Crystal	Symmetry	Method	Result
fluor-buergerite (NaFe3Al6Si6O21(BO3)3F)	-	r²SCAN+U	mean Bader charge (F) -0.82 e
ZrSb	P213, cubic	r²SCAN	mean Bader charge (Zr) 1.24 e; mean Bader charge (Sb) -1.24 e
Ba3MnU2S9	P-3m1, trigonal	r²SCAN+rVV10	mean Bader charge (Ba) 1.58 e; mean Bader charge (Mn) 1.32 e; mean Bader charge (U) 2.11 e; mean Bader charge (S) -1.14 e
La3YBi4	Cmmm, orthorhombic	r²SCAN+rVV10	mean Bader charge (La) 1.55 e; mean Bader charge (Y) 1.72 e; mean Bader charge (Bi) -1.59 e